Computed values

- GaAlAsSb (Pmm2), Zn$_{Ga}$ center, on 1 of 8 sublattice sites: r2SCAN lattice constant a 4.171 Å, lattice constant b 4.179 Å, lattice constant c 5.929 Å, mean distance from the doped site to its 4 nearest neighbours 2.543 Å, change in volume per atom -0.299 %
- tetragonal scheelite bismuth vanadium tetraoxide (0 0 1) surface, 11.6 Å slab: r2SCAN ionization potential 7.51 eV
- TaWS$_{4}$ (P$\bar{6}$m2), Nb$_{W}$ center, on 1 of 4 sublattice sites: SCAN density of states within about 0.4 eV of the Fermi level 0.423 states/eV per atom
- AuNiO$_{2}$ (P6$_{3}$/mmc), neutral V$_{O}$ center, 32-atom supercell, referenced to the pure elements: PBEsol (remark: doubtful) formation energy 2.08 eV
- β-trisilicon tetranitride, Sb$_{Si}$ center, on 1 of 12 sublattice sites: PBEsol0 (remark: doubtful) net spin moment of the cell 0.000 μB, largest spin moment on one atom 0.000 μB
- In$_{2}$PAs (R3m), neutral As$_{In}$ center (next to 4 As), 32-atom supercell, referenced to the pure elements: PET-OMat-S (machine-learned potential) formation energy 1.34 eV
- titanium orthosilicate (TiSiO$_{4}$) (Cmmm): PBEsol formation energy -2.93 eV/atom
- tetragonal Mg₂AgCuAs₂ (magnesium silver copper arsenide) (P4̄m2, No. 115), (001) surface plane, film 6.6 angstroms in thickness: PBE surface energy 0.51 J/m2
- AuAlSe2 (Pmn21), sheet, 1 layer: LDA calculated band gap 0.72 eV
- NiIn2 (I4/mcm): PET-OMat-S (machine-learned potential) shear modulus (Hill average) 21.14 GPa, Young's modulus (Hill average) 56.47 GPa, elastic constant C11 105.4 GPa, elastic constant C12 61.40 GPa, elastic constant C13 43.62 GPa, elastic constant C33 54.04 GPa
- Zn$_{5}$S$_{3}$Se$_{2}$ (R3m): Stillinger-Weber (force field) volume 21.0 Å³/atom
- Ga2SeS (Pmn21), (110) surface, 10.4 Å film: LDA calculated smallest direct gap 1.428 eV
- InAlN$_{2}$ (11$\bar{2}$0) surface (P3m1), 5.0 Å slab: PBEsol surface energy 1.67 J/m2
- PtCuAl$_{4}$ (I422), neutral V$_{Cu}$ center, supercell of 24 atoms: PBEsol density of states within about 0.4 eV of the Fermi level 0.402 states/eV per atom
- AlAs, (10-10) film, about 14 Å thick, with Sb for the outermost As: WC electron affinity 3.85 eV
- CoPd (P3m1), Fe$_{Co}$ center (site 1 of 4), dopant: Fe, 25%: PBE+D2 density of states within about 0.4 eV of the Fermi level 0.927 states/eV per atom, spin polarisation near the Fermi level -62.61 %, net spin moment of the cell 9.636 μB, largest spin moment on one atom 2.894 μB